Calculated properties

Within r²SCAN, C2RhU in #59 is found to have a net spin moment of 0.0 μB/atom.
Within GGA-PBE, HoBi2O4Cl in P4/mmm (remark: 4f moments left out) is found to have a net spin moment of 0.0 μB/atom.
Within r2SCAN+D4, HgSi2H6 in Pnnm is found to have a net spin moment of 0.0 μB/atom.
Within r²SCAN, BCaNNi in #129 is found to have a net spin moment of 0.0 μB/atom.
Within r²SCAN, PdScSi in #189 is found to have a net spin moment of 0.0 μB/atom.
Cr3KS2Se3 in #11 was studied in GGA-PBE, where its net spin moment equals 0.0 μB/atom.
Within r²SCAN, KLaMn2O6 in P4/mmm is found to have a net spin moment of 0.0 μB/atom.
Within r²SCAN, BeHLaPt in #129 is found to have a net spin moment of 0.0 μB/atom.
Hf2SSe5Sn2 in #31 was studied in r²SCAN, where its net spin moment equals 0.0 μB/atom.
AsCaNa2 in #216 was studied in r2SCAN+rVV10, where its net spin moment equals 0.0 μB/atom.
Br6Cs2HgNi in #225 was studied in r2SCAN+rVV10, where its net spin moment equals 0.0 μB/atom.
BaSnZn in #129 was studied in r²SCAN, where its net spin moment equals 0.0 μB/atom.